First-principles data

C2 P1 Sn1 Ta4(11-20) [P-6m2] (4.9 Å film) was studied in WC, where its near-Fermi-level density of states (DOS, window half-width ≈ 0.2 eV) equals 0.551 states/eV per atom.
C2 N2 Ti3 V1(010) [C2/m] (6.0 Å film) was studied in r2SCAN meta-GGA (remark: doubtful: the average over energy may be far from the value at the Fermi level itself, and can even change the other way), where its near-Fermi-level density of states (DOS, window half-width ≈ 0.2 eV) equals 0.470 states/eV per atom.
Within HSE06 hybrid DFT, LaBi2Sb2 [Cmcm] is found to have a near-Fermi-level density of states (DOS, window half-width ≈ 0.2 eV) of 0.413 states/eV per atom.
Within r²SCAN+rVV10, As4 Ca1 Cu8(101) [I4/m] (3.6 Å film) is found to have a near-Fermi-level density of states (DOS, window half-width ≈ 0.2 eV) of 0.526 states/eV per atom.
Within HSE06 hybrid DFT, Ca1 Co1 Ir1 Si2 [I-4m2] is found to have a near-Fermi-level density of states (DOS, window half-width ≈ 0.2 eV) of 0.234 states/eV per atom.
Within TM, a freestanding sheet of Br6 Cu2 Mo1 [R-3] (1 layer) is found to have a near-Fermi-level density of states (DOS, window half-width ≈ 0.2 eV) of 0.626 states/eV per atom, a spin polarisation in the vicinity of the Fermi level of 97.19 % and a maximum local spin moment of 1.986 Bohr magnetons.
The (110) surface of Hf5MoFe4 [P4/mmm] (4.4 Å film) was studied in HSE06 hybrid DFT, where its near-Fermi-level density of states (DOS, window half-width ≈ 0.2 eV) equals 0.696 states/eV per atom.
Sb1 Se1 Zr1(100) [Immm] (9.4 Å film) was studied in HSE06 hybrid DFT, where its near-Fermi-level density of states (DOS, window half-width ≈ 0.2 eV) equals 0.120 states/eV per atom.
Co1 Ir3 Ru3 [R3m] was studied in GGA-PBEsol, where its near-Fermi-level density of states (DOS, window half-width ≈ 0.2 eV) equals 1.000 states/eV per atom, its spin polarisation in the vicinity of the Fermi level equals -9.39 % and its maximum local spin moment equals 1.518 Bohr magnetons.
Ag3 La4 Sn1 [I4/mmm] was studied in r2SCAN meta-GGA, where its near-Fermi-level density of states (DOS, window half-width ≈ 0.2 eV) equals 1.020 states/eV per atom.
As1 Sc2 Te1(11-20) [R-3m] (13.8 Å film) was studied in r²SCAN+rVV10, where its near-Fermi-level density of states (DOS, window half-width ≈ 0.2 eV) equals 0.514 states/eV per atom.
A thin film exposing the (101) face of Co1 Nb2 (about 10 Å thick, with Fe for the outermost Co) was studied in r2SCAN meta-GGA, where its near-Fermi-level density of states (DOS, window half-width ≈ 0.2 eV) equals 1.091 states/eV per atom.
Within r2SCAN meta-GGA, a (10-10) film of Ca2MgRh3 (about 10 Å thick (on the ordered crystal's own axes), with Ba for the outermost Ca) is found to have a near-Fermi-level density of states (DOS, window half-width ≈ 0.2 eV) of 0.690 states/eV per atom.
Co1 Cr1(001) [Pmma] (8.6 Å film) was studied in r2SCAN meta-GGA, where its near-Fermi-level density of states (DOS, window half-width ≈ 0.2 eV) equals 1.040 states/eV per atom.
A (10-10) film of MgSc3In2 (about 9 Å thick ({211} on the underlying cubic axes), with Al for the outermost In) was studied in r2SCAN meta-GGA, where its near-Fermi-level density of states (DOS, window half-width ≈ 0.2 eV) equals 0.983 states/eV per atom.
Within r2SCAN meta-GGA, the (001) surface of Al2VO5 [Cmcm] (14.3 Å film) is found to have a near-Fermi-level density of states (DOS, window half-width ≈ 0.2 eV) of 0.092 states/eV per atom, a spin polarisation in the vicinity of the Fermi level of 100 % and a maximum local spin moment of 0.908 Bohr magnetons.
Cl6 Cs2 Mn1 Tl1(110) [Fm-3m] (11.2 Å film) was studied in r2SCAN meta-GGA, where its near-Fermi-level density of states (DOS, window half-width ≈ 0.2 eV) equals 0.157 states/eV per atom, its spin polarisation in the vicinity of the Fermi level equals 100 % and its maximum local spin moment equals 4.364 Bohr magnetons.
Bi1 Ca1(10-10) [P63/mmc] (8.4 Å film) was studied in r2SCAN meta-GGA (remark: doubtful), where its near-Fermi-level density of states (DOS, window half-width ≈ 0.2 eV) equals 0.252 states/eV per atom.
Au2 In1 Th1(110) [Fm-3m] (7.5 Å film) was studied in r²SCAN+SOC (remark: doubtful), where its near-Fermi-level density of states (DOS, window half-width ≈ 0.2 eV) equals 0.601 states/eV per atom.
Mo5 Nb6 Ru1(001) [Immm] (13.5 Å film) was studied in HSE06 hybrid DFT, where its near-Fermi-level density of states (DOS, window half-width ≈ 0.2 eV) equals 0.585 states/eV per atom.
A freestanding sheet of Cl2 Lu2 Sn1 [P-3m1] (2 layers) was studied in GAM, where its near-Fermi-level density of states (DOS, window half-width ≈ 0.2 eV) equals 0.276 states/eV per atom.
Within rMS-RPBEl, Co2 La6 Rh1(11-20) [P-31m] (13.9 Å film) is found to have a near-Fermi-level density of states (DOS, window half-width ≈ 0.2 eV) of 0.996 states/eV per atom.
Within GGA-PBEsol, Ag1 Cu3(100) [P4/nmm] (6.8 Å film) is found to have a near-Fermi-level density of states (DOS, window half-width ≈ 0.2 eV) of 0.295 states/eV per atom.
Within HSE06 hybrid DFT, Ag1 Au1 In1 Pd1(100) [I-4m2] (6.2 Å film) is found to have a near-Fermi-level density of states (DOS, window half-width ≈ 0.2 eV) of 0.273 states/eV per atom.
Within vdW-DF-C09, Al2 B2 Co3 [Cmmm] is found to have a near-Fermi-level density of states (DOS, window half-width ≈ 0.2 eV) of 0.642 states/eV per atom.
Within DFT-LDA, the (001) surface of ZrPtGe [Pnma] (15.3 Å film) is found to have a near-Fermi-level density of states (DOS, window half-width ≈ 0.2 eV) of 0.478 states/eV per atom.
Al1 Fe1 Mn1 Mo1 [F-43m] was studied in r2SCAN meta-GGA, where its near-Fermi-level density of states (DOS, window half-width ≈ 0.2 eV) equals 0.274 states/eV per atom, its average electron speed at the Fermi level equals 2.118 10⁵ m/s, its arithmetic mean of the Voigt and Reuss shear moduli equals 142.6 GPa, its VRH Young's modulus equals 359.4 GPa, its elastic tensor component C11 equals 439.0 GPa and its elastic tensor component C12 equals 155.7 GPa.
Within r2SCAN meta-GGA, As1 Rh1 Sc1(001) [Pnma] (3.7 Å film) is found to have a near-Fermi-level density of states (DOS, window half-width ≈ 0.2 eV) of 0.522 states/eV per atom.
Within rMS-RPBEl, As1 Na1 Te2 Zr2(11-20) [R-3m] (7.9 Å film) is found to have a near-Fermi-level density of states (DOS, window half-width ≈ 0.2 eV) of 0.428 states/eV per atom.
Al1 La1 Zn1(110) [C2/m] (3.9 Å film) was studied in r2SCAN meta-GGA, where its near-Fermi-level density of states (DOS, window half-width ≈ 0.2 eV) equals 1.202 states/eV per atom.
Ba4CaZn [P4/mmm] was studied in GGA-PBEsol, where its near-Fermi-level density of states (DOS, window half-width ≈ 0.2 eV) equals 1.501 states/eV per atom.
C1 Nb1 V2(010) [Cmcm] (13.2 Å film) was studied in r2SCAN meta-GGA, where its near-Fermi-level density of states (DOS, window half-width ≈ 0.2 eV) equals 0.667 states/eV per atom.